Relaxed structures from a DFT study of the aqueous cleavage of the Si-Si bond of SiH2(SiH3)-SiH3 (a cluster model of silicon) by OH⁻; no further explicit waters

They can include metastable forms and fragments. Learned potentials proposed many of the starting structures.

The reactants' complex (9 H, 1 O and 3 Si atoms, charge -1, singlet), relaxed in B3LYP-D4 in a continuum of water:
13
pbc="F F F"
Si 0.698 1.761 -0.778
Si -0.657 -0.144 -0.996
Si 0.265 -1.938 0.203
O -1.38 0.857 2.755
H 0.982 2.045 0.652
H 1.992 1.531 -1.476
H 0.048 2.956 -1.379
H -2.036 0.141 -0.518
H -0.738 -0.513 -2.437
H -0.614 -3.136 0.146
H 1.588 -2.298 -0.374
H 0.462 -1.564 1.628
H -0.608 0.303 2.572

The products' complex (9 H, 1 O and 3 Si atoms, charge -1, singlet), relaxed in B3LYP-D4 in a continuum of water:
13
pbc="F F F"
Si 1.527 -1.174 0.837
Si 1.532 1.004 -0.097
Si -2.483 0.21 -0.585
O 0.608 2.045 0.68
H 2.332 -2.146 0.035
H 0.16 -1.76 0.959
H 2.106 -1.195 2.215
H 2.995 1.377 -0.145
H 1.181 0.808 -1.55
H -3.773 -0.404 -0.99
H -1.371 -0.518 -1.239
H -2.469 1.632 -1.008
H -2.345 0.123 0.888

An intermediate (9 H, 1 O and 3 Si atoms, charge -1, singlet), relaxed in B3LYP-D4 in a continuum of water:
13
pbc="F F F"
Si -1.136 -0.547 1.15
Si 0.973 0.135 0.406
Si -0.267 0.587 -1.892
O 1.94 -0.045 1.891
H -2.101 0.59 1.076
H -1.241 -1.07 2.553
H -1.683 -1.625 0.275
H 1.297 1.591 0.339
H 1.749 -0.844 -0.421
H -0.823 -0.573 -2.696
H 0.712 1.174 -2.892
H -1.405 1.584 -2.007
H 1.984 -0.957 2.219

An intermediate (9 H, 1 O and 3 Si atoms, charge -1, singlet), relaxed in B3LYP-D4 in a continuum of water:
13
pbc="F F F"
Si -1.711 -0.371 -0.226
Si 0.074 -1.61 -1.127
Si 1.333 1.589 1.095
O 1.509 -1.329 -0.348
H -2.981 -0.854 -0.845
H -1.599 1.083 -0.51
H -1.825 -0.562 1.244
H -0.226 -3.063 -1.016
H 0.184 -1.301 -2.583
H 0.213 1.822 2.105
H 1.024 2.777 0.188
H 2.458 2.242 1.895
H 1.546 -0.422 0.128
